Simulation summary

At the r2SCAN level, Pu4Se3S [Pm-3m] shows an energy relative to the composition-weighted average of PuSe and PuS in their Fm3̄m forms of 3.430 meV per atom, a ν (Hill average) of 0.232, a longitudinal acoustic velocity (polycrystalline average) of 3.405 km s⁻¹, a transverse wave speed cT in a polycrystalline solid of 2.011 km s⁻¹ and a Debye temperature from elastic constants of 225.7 K.